Simulation summary

formula	case	functional	remark	result
reaction Ru(tmm)(CO)3* → Ru(tmm)(CO)2* + CO* on Ru(0001) precovered with 7.5 CO per nm²	1.59 nm² cell, tmm: trimethylenemethane	harmonic transition-state theory on rev-vdW-DF2	this method missed its lab check on clean surfaces' barriers; an earlier saddle may be higher; may be too fast, as any rise to the separated fragments isn't counted	log10 k$_{fwd}$ (s⁻¹) at 200 °C 12.7; log10 k$_{fwd}$ (s⁻¹) at 300 °C 12.8; log10 k$_{fwd}$ (s⁻¹) at 400 °C 12.8; log10 of the probability of reaction per impinging gas molecule at 300 °C, provided the layer does not block it 0.0
reaction Al(CH3)2(Cp)* → Al(CH3)2* + (Cp)* on Al/Cu-terminated θ-CuAl2(101)	-	harmonic transition-state theory on r2SCAN+rVV10//rev-vdW-DF2	the same calculation in rev-vdW-DF2 missed its lab check on barriers	log10 k$_{fwd}$ (s⁻¹) at 200 °C 9.6; log10 k$_{fwd}$ (s⁻¹) at 300 °C 10.3; log10 k$_{fwd}$ (s⁻¹) at 400 °C 10.7; log10 of the reverse rate constant in s⁻¹ at 300 °C, per site at unit coverages 7.9; log10 of the reactive uptake coefficient per gas-surface collision at T = 300 °C 0.0
H$_2$O(ads) → OH(ads) + H(ads) on Mo(321) at a (CH$_3$)$_3$CN precoverage of 3.0 nm⁻²	simulation cell of 1.67 nm² in the surface plane	harmonic transition-state theory on RPBE//rev-vdW-DF2	the layer rearranges into a lower form than its reference; the layer has a lower arrangement that the search missed; counts from the reactant's rearranged layer; the top may be too high, as its layer is in a higher form than the reactant's; the search may have missed a lower arrangement of the layer	log10 k$_{fwd}$ (s⁻¹) at 200 °C 6.3; log10 k$_{fwd}$ (s⁻¹) at 300 °C 7.4; log10 k$_{fwd}$ (s⁻¹) at 400 °C 8.2
Rh(acac)3* → Rh(CH$_3$C(O)CHC(CH$_2$)O)(acac)2* + H* on Rh(211) with 10.1 H nm⁻² preadsorbed	1.78 nm² cell, acac: acetylacetonate	harmonic transition-state theory on r2SCAN+rVV10//rev-vdW-DF2	the same calculation in rev-vdW-DF2 missed its lab check on clean surfaces' barriers; the slab's lower magnetic state isn't used; may be too fast, as any rise to the separated fragments isn't counted	log10 k$_{fwd}$ (s⁻¹) at 200 °C 7.9; log10 k$_{fwd}$ (s⁻¹) at 300 °C 8.7; log10 k$_{fwd}$ (s⁻¹) at 400 °C 9.4
step HI* + Cl* → HCl* + I* on Ir(111) with a preadsorbed Cl coverage of 7.8 nm⁻²	simulation cell of 1.03 nm² in the surface plane	harmonic transition-state theory on rev-vdW-DF2	this method missed its lab check on clean surfaces' barriers; the layer rearranges into a higher form than its reference, and a lower one may exist; the barrier may be too high, as the path starts above the reactants' lowest state; the search may have missed a lower arrangement of the layer	log10 of the forward rate constant in s⁻¹ at 200 °C, per site at unit coverages 2.5; log10 of the forward rate constant in s⁻¹ at 300 °C, per site at unit coverages 4.1; log10 of the forward rate constant in s⁻¹ at 400 °C, per site at unit coverages 5.3; log10 of the reverse rate constant in s⁻¹ at 300 °C, per site at unit coverages -3.8
elementary step NbCl$_5$(ads) + Si(ads) → NbCl$_4$(ads) + SiCl(ads) on Si-terminated NbSi$_2$(10-12) at a precoverage of 13.7 Si nm⁻²	simulation cell of 1.53 nm² in the surface plane	harmonic transition-state theory on optB88-vdW//rev-vdW-DF2	the same calculation in rev-vdW-DF2 missed its lab check on clean surfaces' barriers; a ligand has nearly left the adsorbed molecule; the surface itself rearranges; the layer has a lower arrangement that the search missed; may be too fast, as any rise to the separated fragments isn't counted	log10 of the forward rate constant in s⁻¹ at 200 °C, per site at unit coverages 4.8; log10 of the forward rate constant in s⁻¹ at 300 °C, per site at unit coverages 6.2; log10 of the forward rate constant in s⁻¹ at 400 °C, per site at unit coverages 7.2